Computed values

## H interstitial in amorphous InGaZnO4, q = 0, d(H–Zn) = 1.76 Å, d_min(H···O) = 2.40 Å
r2SCAN meta-GGA results
remark: a learned potential made the glass
H Bader charge: -0.17 e